{"formula": "4-layer GaSe in the AbbA-BaaB-AccA-CaaC stacking order", "case": "stacking notation starts at the bottom, capitals mark anions", "xc": "optB86b-vdW", "remark": "not checked against measurements; sensitive to the choice of valence shells", "interlayer spacing between layers 1 and 2 from the bottom (nearest atomic planes) [Å]": 3.254, "interlayer spacing between layers 2 and 3 from the bottom (nearest atomic planes) [Å]": 3.208, "interlayer spacing between layers 3 and 4 from the bottom (nearest atomic planes) [Å]": 3.253}